{"compound": "CaF2(111) facet", "system": "reaction Ca* + 2 F* + 2 HCl(g) → Ca vacancy + CaCl2(g) + 2 HF(g) at a top Ca atom (originally bonded to 7 F), 1.52 nm² slab cell", "method": "r2SCAN+rVV10", "remark": "this method missed its lab check on which materials etch", "net reaction energy per atom removed [eV]": 6.10}